At the PBEsol level, Nb_4 cluster on α-cristobalite SiO2(101) with 4.9 single silanols per nm² (most stable structure located, not reacted with the substrate) (remark: the same calculation in r2SCAN+rVV10 missed its lab check; may include a change of the surface itself; rests on an intact structure that is metastable against reacting with the surface; a lower structure may have been missed; the program warned about an electronic state) shows a cluster binding energy per atom with respect to atoms in vacuum (> 0 if bound) of 4.47 eV. At the rev-vdW-DF2 level, Bi_2/4H-SiC(0001) with each topmost Si atom capped by one H (most stable structure located, not reacted with the substrate) (remark: the same calculation in r2SCAN+rVV10 missed its lab check) shows a cluster binding energy per atom with respect to atoms in vacuum (> 0 if bound) of 1.60 eV. According to PBEsol, a 5-atom Nb cluster on bare β-Si3N4(0001) (most stable structure located, not reacted with the substrate) (remark: the same calculation in r2SCAN+rVV10 missed its lab check; an atom lies within the surface; the program warned about an electronic state; a cluster reacted with the surface in this method; the surface is metastable, as it has a lower form; the flat form isn't level) has a cluster binding energy per atom with respect to atoms in vacuum (> 0 if bound) of 7.39 eV.